Crystal & Space group & System & Method & Remark & Result \\
\hline
rutile-type IrO$_2$ & - & - & DFT (PBEsol) & - & density of states within about 0.4 eV of the Fermi energy 0.461 states/eV per atom \\
Sr$_4$CaS$_5$ & I4/mmm & - & r2SCAN+rVV10 & - & hole effective mass (harmonic mean over directions) 0.554 m_0 \\
Zr$_2$V$_3$IrGa$_2$ & Imm2 & - & HSEsol & doubtful: it includes the strain energy of another functional's geometry & formation energy referenced to the I4/mmm phases of Zr$_5$IrGa$_2$ and V$_5$IrGa$_2$ 50.97 meV atom⁻¹ \\
Ba2Pd6CuP & R-3m & - & PET-OMat-S (machine-learned potential) & - & formation energy from the elements -0.50 eV per atom \\
MgCuP & P63mc & (11-20) surface, 5.9 Å film & r2SCAN+rVV10 & doubtful: the cells may differ in a second way, such as a distortion that only some of them made, so their differences needn't come from the stated change & calculated minimum direct energy gap 1.545 eV \\
Mn$_2$Al$_5$ & R$\bar{3}$m & chromium incorporated on the manganese sublattice (Cr$_{Mn}$), 1-in-8 replacement & HSE06 hybrid DFT & - & density of states within about 0.4 eV of the Fermi energy 0.289 states/eV per atom \\
Ir$_2$Co$_3$PtAl$_2$ & Pmmm & - & PBEsol+DMFT & - & largest local d moment surviving at long times in the paramagnet 0.619 μB; max. d-shell μ$_{inst}$ 1.566 μB; quasiparticle mass renormalisation 1.648 \\
InGa$_3$Al$_2$As$_6$ & P1 & neutral vacancy on the arsenic sublattice (V$_{As}$) (site 6 of 6), supercell of 24 atoms & DFT (PBEsol) & doubtful & net spin magnetization integrated over the cell 0.332 μB; maximum local spin moment 0.040 μB \\
Mg15Si & P-6m2 & neutral Si interstitial, 48-atom cell, Si-rich & optB88-vdW & doubtful: it includes the strain energy of another functional's geometry & E$_f$ 0.54 eV \\
(100) MgZn$_2$Se$_2$Te surface & Imm2 & d$_{slab}$ = 4.1 Å & DFT-LDA & doubtful: it includes the strain energy of another functional's geometry & specific surface energy 0.43 J/m² \\
(001) CaYAgS$_3$ surface & P2$_1$/m & d$_{slab}$ = 8.8 Å & DFT-LDA & - & ionization energy 5.37 eV \\
NbSnPt$_2$S$_8$ & C2/m & - & rVV10 & - & density of states within about 0.4 eV of the Fermi energy 0.242 states/eV per atom \\
YAuAgIn & - & (110)-oriented film, approximately 10 Å thick, with Cd on the outermost Ag sites & TASK & - & density of states within about 0.2 eV of the Fermi energy 0.410 states/eV per atom \\
Ca$_2$MgRh$_3$ & - & (10$\bar{1}$0)-oriented film, thickness ≈ 10 Å, indices referred to the ordered cell, Sr substituted for the outermost Ca & DFT (PBEsol) & - & density of states within about 0.2 eV of the Fermi energy 0.898 states/eV per atom \\
Hf$_3$Te$_2$ & I4/mmm & sodium incorporated on the hafnium sublattice (Na$_{Hf}$) (13-fold site), 1-in-15 replacement & r2SCAN+D3(BJ) & - & density of states within about 0.4 eV of the Fermi energy 0.477 states/eV per atom \\
(11$\bar{2}$0) BaSrPdAl surface & R3m & d$_{slab}$ = 8.8 Å & r2SCAN meta-GGA & - & specific surface energy 0.56 J/m² \\
(110) rutile MoO$_2$ surface & P4$_2$/mnm & d$_{slab}$ = 9.8 Å & r2SCAN meta-GGA & - & specific surface energy 1.27 J/m² \\
HfZr$_4$TiSi$_4$ & P4/m & neutral vacancy on the zirconium sublattice (V$_{Zr}$), 30-atom simulation cell, with respect to the elemental phases & PET-OMAD-S (machine-learned potential) & - & E$_f$ 4.18 eV \\
Y$_3$Au$_2$Al & P4/mmm & - & DFT (PBEsol) & - & calculated bandgap 0.00 eV \\
Nb$_3$Fe$_7$CoAl & P3m1 & neutral vacancy on the niobium sublattice (V$_{Nb}$) (next to 12 Fe and 4 Nb), 36-atom simulation cell, with respect to the elemental phases & DFT (PBEsol) & not the ground state & E$_f$ 3.19 eV \\
Zr$_2$In & P6$_3$/mmc & neutral interstitial hydrogen (H$_{i}$), Zr-rich case, periodic cell with 36 atoms & HSE06 hybrid DFT & doubtful: it includes the strain energy of another functional's geometry & E$_f$ -0.43 eV \\
OsRuP$_4$ & P2/m & - & SevenNet-0 (machine-learned potential) & - & volume 14.8 A^3/atom \\
(100) WZnAl$_2$ surface & I$\bar{4}$m2 & d$_{slab}$ = 3.7 Å & HSE06 hybrid DFT & - & WF 3.93 eV \\
ferroelectric LiNbO3 & R3c & Ni substituting for Li, 1 in 8 & DFT-LDA & - & net spin magnetization integrated over the cell 1 μB; maximum local spin moment 1.109 μB \\